Q: What does HSE06 give for ZnTaNO2 (I4/mcm)?
A: The computed band gap is 1.31 eV.

Task: estimate the r2SCAN+D4 result for a neutral N interstitial in BaLaNO (Pca21) (32-atom cell).
Answer: net spin moment of the cell 1 μB and largest spin moment on one atom 0.194 μB